{"formula": "a free-standing (111) film of 6 cation layers cut from polar orthorhombic (Pca21) HfO2", "case": "polar axis c, 1×2 cell, with 2 × (OH⁻ added on the positive face and H⁺ added on the negative face), doped with 1 Si for Hf per 90 Å² cell, dopants in the outermost cation layer at the polarization's positive face", "xc": "r2SCAN+rVV10", "remark": "not checked against measurements", "average effective coordination number of Si": 3.9, "average Si bond length [Å]": 1.638, "average Bader effective charge of Si [e]": 3.20, "bond-vector change averaged over bonds far from the dopants [Å]": 0.01}
{"formula": "non-polar orthorhombic (Pbcn) HfO2 with La on 12.5% of the cation sites and compensating vacancies on 3.12% of the O sites", "case": "clamped to the polar phase's (001) plane at -2% biaxial strain, in its own lowest orientation, one quasi-random Hf28La4O62 cell", "xc": "HSE06 on r2SCAN+rVV10 geometries", "remark": "not checked against measurements; the polar phase is strongly distorted", "film energy relative to the polar orthorhombic phase (Pca2_1) film [meV per formula unit]": -11.7}
{"formula": "aqueous Si-N bond scission in Si(SiH3)2(NH2)-NHSiH3, a silicon-rich nitride cluster, by the HF2⁻ anion", "case": "3 extra explicit H2O, [etchant] = 1 M, associative pathway", "xc": "LC-ωPBE-D3(BJ)/SMD//B3LYP-D4", "remark": "this method missed its lab check; in ωB97M-V/SMD it lies below a neighboring minimum, so is no barrier from that side", "G(TS1) − G(separated reactants) for Si–F formation at 25 °C [kJ/mol]": 32.2, "Gibbs free energy change at 25 °C from the isolated reactants to the third transition state (transfer of hydrogen) [kJ/mol]": 16.6}
{"formula": "clean AlAs(001) with the c(4×4)β reconstruction", "case": "neutral Sb atom on As's site, slab model with a 1.28 nm² lateral cell", "xc": "ωB97M-V//r2SCAN+rVV10", "remark": "r2SCAN+rVV10 missed its lab check", "E_seg(8→1) (negative = favourable) [eV]": -1.11, "segregation energy from the eighth atomic layer to the second atomic layer (a fourfold site next to two anions) (negative if favourable) [eV]": -0.51, "segregation energy from the eighth atomic layer to the second atomic layer (a threefold site next to one anion) (negative if favourable) [eV]": -0.59, "segregation energy from the eighth atomic layer to the fourth atomic layer (negative if favourable) [eV]": -0.20, "segregation energy to the sixth atomic layer, referenced to the eighth layer (negative if favorable) [eV]": 0.04}